Computed values

r2SCAN+rVV10 predicts that the polar Pca2₁ phase of Hf0.5Zr0.5O2 with 6.25 cat.% Ga and 6.25 cat.% Ta (zero stress, single Hf14Zr14Ga2Ta2O64 SQS, single domain, axis 1 ∥ long axis, axis 3 ∥ P (fluorite reference)) (remark: not checked against measurements) has a stiffness coefficient C11 of 342 GPa, a stiffness coefficient C22 of 387 GPa, a stiffness coefficient C33 of 389 GPa, a stiffness coefficient C23 of 128 GPa, a stiffness coefficient C13 of 98 GPa and a stiffness coefficient C12 of 128 GPa.
PBEsol on r2SCAN+rVV10 geometries gives an antipolar o-Hf0.5Zr0.5O2 (001) film (Pbca, freestanding, 6 cation layers thick) (indexed with a = 10.0 Å, b = 5.2 Å, c = 5.1 Å, alternating Hf/Zr layers, coverage of 5 H2O per 53 Å² surface cell on each side) (remark: not checked against measurements; some molecules are loosely bound and turn easily; sensitive to the arrangement of H) an abs. face-to-face vacuum-level offset of 0.01 eV.
r2SCAN meta-GGA predicts that a Cu substitutional on Ga in gallium(III) phosphide (ground-state structure at each charge state q) (remark: not checked against measurements) has an algebraically smallest eigenvalue of P_ij, the elastic dipole tensor, in the -1 charge state with E_F at the valence-band edge (positive if the crystal expands) of -6.5 eV, a P_2 (principal elastic dipole components ordered P_1 ≤ P_2 ≤ P_3, positive = expansive), q = -1, E_F = E_VBM of -1.5 eV and an elastic dipole tensor, max. principal value (q = -1, E_F at VBM, > 0 for expansion) of -1.5 eV.
ωB97M-V//ωB97X-D3(BJ) predicts that the gas-phase dissociative electron attachment e⁻ + InMe(dmp) → InMe⁻ + dmp (dmp: 3-dimethylaminopropyl) (remark: not checked against measurements) has a thermodynamic energy threshold E_thr at 0 K of 1.44 eV.
DFT (PBEsol) predicts that a symmetric Σ33 (554) [1-10] tilt boundary in bcc molybdenum (remark: not checked against measurements) has an interfacial work of separation of 4.69 J m⁻².
DFT (PBEsol) gives intermetallic Li2Pd [P6/mmm, No. 191] (remark: not checked against measurements; the phonons aren't converged; the lattice has imaginary phonons at 295 K in one or more functionals) a product of bulk resistivity and electron mean free path for current along a, with constant mean free path of 20.3 ×10⁻¹⁶ Ω m², a ρλ along the c axis at constant λ of 7.19 ×10⁻¹⁶ Ω m² and a direction-averaged ρ₀λ product (constant mean free path approximation) of 12.6 ×10⁻¹⁶ Ω m².
RPBE//rev-vdW-DF2 gives SiH2N(CH3)2* dissociation to N(CH3)2* + SiH2* on Si-terminated WSi2(112) (tetragonal phase) a forward barrier E_a,fwd, referenced to the adsorbed reactant of 0.39 eV.
scalar-relativistic MP2 gives an isolated pair of neutral Mo and Xe atoms (lowest electronic state found, relative to the separate atoms) (remark: not checked against measurements; less sure, as one determinant describes the pair poorly) a two-body interaction energy at 2.2 Å separation of 3.218 eV.
PBEsol + Boltzmann transport with electron-phonon scattering gives Heusler Ag2InLi [Fm-3m, No. 225] (remark: the same calculation in r2SCAN missed its lab check) a ρ_ph(295 K) of 6.87 μΩ cm and an electron mean free path λ at 295 K, from the ρλ product and the phonon-limited resistivity of 13.6 nm.
r2SCAN+rVV10 predicts that the reaction Hf(NMe2)4 → Hf(NMe2)3* + NMe2* (Hf(NMe2)4 = tetrakis(dimethylamido)hafnium) at a full inhibitor layer of CF3COOH (bound by CF3COOH → C2O2F3* + ½ H2; 6.3 per nm²) on bare Ru(0001) (1.57 nm² cell) (remark: not checked against measurements; from a constrained structure, not a true saddle; the inhibitors move aside, over an unknown barrier) has an E_TS relative to the separated reactants of 4.94 eV and a transition-state energy difference between the inhibited and uninhibited surfaces (inhibited − uninhibited, each at its best site) of 8.13 eV.
LAK gives Pd3Be [Cmcm] (r2SCAN structure, axes a < c < b) a product of bulk resistivity and electron mean free path for current along a, with constant mean free path of 9.78 ×10⁻¹⁶ Ω m², a ρλ along the b axis at constant λ of 12.3 ×10⁻¹⁶ Ω m², a ρλ along the c axis at constant λ of 14.7 ×10⁻¹⁶ Ω m² and a ratio λ/⟨σ⟩ of mean free path to direction-averaged conductivity (constant λ) of 11.9 ×10⁻¹⁶ Ω m².
r2SCAN meta-GGA predicts that paired Zr and Al vacancies in intermetallic Zr3Al [Pm-3m, No. 221] (remark: this method missed its lab check on diffusion in compounds; a lower path may exist) has an E_m of 1.85 eV and an activation enthalpy of diffusion, ΔH_f + ΔH_m, at stoichiometry and 300 °C of 6.20 eV.
a collision-limit estimate on PBE0-D3(BJ) predicts that the gas-phase reaction YCp3(NHMe2) → YCp3 + HNMe2 (remark: not checked against measurements) has a log10(k∞,max/s⁻¹) at 200 °C of 10.8, a log10(k∞,max/s⁻¹) at 300 °C of 12.1 and a log10(k∞,max/s⁻¹) at 400 °C of 13.0.
transition-state theory on HSE06-D3(BJ)//r2SCAN+rVV10 gives the reaction O-Ta(NMe2)4* + H → O-Ta(NMe2)3(NMeCH2)* + H2 (hydrogen abstraction by a radical; following O-H* + Ta(NMe2)5 → O-Ta(NMe2)4* + HNMe2; the grafted Ta is bonded to one O of the surface) on hydroxylated (101) surface of α-cristobalite SiO2, 4.9 OH nm⁻², all single silanols (surface cell area 1.63 nm²) (remark: not checked against measurements) a log₁₀ of the rate of crossing the barrier from the gas, per free site, in s⁻¹, at p = 1 Torr and T = 100 °C of 4.9, a log₁₀ of the rate of crossing the barrier from the gas, per free site, in s⁻¹, at p = 1 Torr and T = 200 °C of 5.0, a log₁₀ of the rate of crossing the barrier from the gas, per free site, in s⁻¹, at p = 1 Torr and T = 300 °C of 5.1 and a log₁₀ of the rate of crossing the barrier from the gas, per free site, in s⁻¹, at p = 1 Torr and T = 400 °C of 5.1.
HSE06 on r2SCAN geometries gives a Ga atom (neighbours O at 1.82, 1.85 and 1.89 Å; nearest metal Zn at 2.71 Å; 1.74 Å from the defect) with the most spin in its sphere at an O vacancy (charge +1; the missing O was bonded to 1 In, 1 Ga and 1 Zn; nearest metals Ga at 1.7 Å, In at 2.2 Å, Zn at 3.0 Å, Zn at 3.4 Å and Zn at 3.8 Å) in reduced-density amorphous InGaZnO4 (ρ = 5.24 g cm⁻³) (remark: a learned potential made the glass; this form is never the stable one in HSE06) an atomic s spin population ρ_s in the PAW sphere of 0.093 electrons, a p component of the local spin magnetization in the PAW sphere of 0.113 electrons and a spin-up minus spin-down d occupation in the atom's PAW sphere of 0.006 electrons.
r2SCAN meta-GGA gives the 48 Ga atoms in amorphous In-Ga oxide (In:Ga = 1:2) (defect-free, quenched sample 1) (remark: not checked against measurements; a learned potential made the glass) an initial-state Ga 1s core-level shift (CLS) from the mean binding energy of all Ga sites, averaged over the 18 with 4 O nearest neighbours of 0.12 eV, an initial-state Ga 1s core-level shift (CLS) from the mean binding energy of all Ga sites, averaged over the 27 with 5 O nearest neighbours of -0.07 eV and an initial-state Ga 1s core-level shift (CLS) from the mean binding energy of all Ga sites, averaged over the 3 with 6 O nearest neighbours of -0.07 eV.